Calculated properties

Q: What does PBE0-D3(BJ)//ωB97X-D3(BJ) give for the gas-phase dissociative electron attachment e⁻ + RhCp(chd) → Rh(chd) + Cp⁻ (chd: 1,3-cyclohexadiene) (remark: not checked against measurements)?
A: The thermochemical threshold energy at 0 K is 2.73 eV.

Task: estimate the r²SCAN-D4//ωB97X-D3(BJ) result for dissociative electron attachment to gas-phase CCl2Br2 yielding Cl⁻ and CClBr2 (remark: not checked against measurements).
Answer: thermochemical threshold energy at 0 K -0.85 eV

Q: What does B2GP-PLYP-D3(BJ)//ωB97X-D3(BJ) give for the gas-phase ion-pair formation e⁻ + SnCl2(OEt) → SnCl(OEt)⁺ + Cl⁻ + e⁻ (remark: not checked against measurements)?
A: The thermochemical threshold energy at 0 K is 7.49 eV.

Q: What does B2GP-PLYP-D3(BJ)//ωB97X-D3(BJ) give for the gas-phase ion-pair formation e⁻ + Ir(thd)(CO) → Ir(CO)⁻ + thd⁺ (rearranged) + e⁻ (thd: 2,2,6,6-tetramethyl-3,5-heptanedionato) (remark: not checked against measurements)?
A: The thermochemical threshold energy at 0 K is 8.32 eV.

Task: estimate the ωB97M-V//ωB97X-D3(BJ) result for the gas-phase ion-pair formation e⁻ + SiCl(NH3) → Si(NH3)⁺ + Cl⁻ + e⁻ (remark: not checked against measurements).
Answer: thermochemical threshold energy at 0 K 7.08 eV

Task: estimate the PBE0-D3(BJ)//ωB97X-D3(BJ) result for the gas-phase dissociative electron attachment e⁻ + Ga(allyl)Me → Ga(allyl) + CH3⁻ (remark: not checked against measurements).
Answer: thermochemical threshold energy at 0 K 1.26 eV

Q: What does B2GP-PLYP-D3(BJ)//ωB97X-D3(BJ) give for the gas-phase dissociative electron attachment e⁻ + SbMe2(iPr) → SbMe2⁻ + iPr (remark: not checked against measurements)?
A: The thermochemical threshold energy at 0 K is 1.42 eV.

Task: estimate the PBE0-D3(BJ)//ωB97X-D3(BJ) result for the gas-phase dissociative ionization e⁻ + tBuCOOH → (CH3)3CCO2 + H⁺ + 2 e⁻ (parent molecule: pivalic acid).
Answer: thermochemical threshold energy at 0 K 18.03 eV

Task: estimate the r²SCAN-D4//ωB97X-D3(BJ) result for non-resonant production of the Fe⁺/Cl⁻ ion pair by electron impact on gaseous FeCl (remark: not checked against measurements; a ground state's spin is unsure).
Answer: thermochemical threshold energy at 0 K 8.06 eV

Q: What does ωB97M-V//ωB97X-D3(BJ) give for the gas-phase dissociative ionization e⁻ + ZnCl(OEt) → ZnCl⁺ + OEt + 2 e⁻ (remark: not checked against measurements; a structure keeps a stray imaginary mode)?
A: The thermochemical threshold energy at 0 K is 12.33 eV.

Q: What does ωB97M-V//ωB97X-D3(BJ) give for the gas-phase dissociative ionization e⁻ + AlMe2(OtBu) → AlMe2⁺ + OtBu + 2 e⁻ (remark: not checked against measurements)?
A: The thermochemical threshold energy at 0 K is 11.15 eV.

Task: estimate the PBE0-D3(BJ)//ωB97X-D3(BJ) result for the gas-phase dissociative ionization e⁻ + EtOH → CH2CH2OH + H⁺ + 2 e⁻ (parent molecule: ethanol).
Answer: thermochemical threshold energy at 0 K 17.80 eV

Task: estimate the PBE0-D3(BJ)//ωB97X-D3(BJ) result for the gas-phase dissociative ionization e⁻ + W(NtBu)2(NMe2)2 → W(NtBu)(NMe2)2⁺ + NtBu + 2 e⁻ (remark: not checked against measurements).
Answer: thermochemical threshold energy at 0 K 10.93 eV

Task: estimate the r²SCAN-D4//ωB97X-D3(BJ) result for the gas-phase ion-pair formation e⁻ + TaCl5(NH3) → TaCl4(NH3)⁺ + Cl⁻ + e⁻ (remark: not checked against measurements).
Answer: thermochemical threshold energy at 0 K 6.87 eV

Task: estimate the PBE0-D3(BJ)//ωB97X-D3(BJ) result for dissociative electron attachment to gas-phase HfF(OH)2 yielding F⁻ and Hf(OH)2 (remark: not checked against measurements).
Answer: thermochemical threshold energy at 0 K 3.50 eV

Q: What does PBE0-D3(BJ)//ωB97X-D3(BJ) give for the gas-phase dissociative ionization e⁻ + CF3CF=CH2 → CF3⁺ + CH2=CF + 2 e⁻ (parent molecule: 2,3,3,3-tetrafluoropropene)?
A: The thermochemical threshold energy at 0 K is 13.47 eV.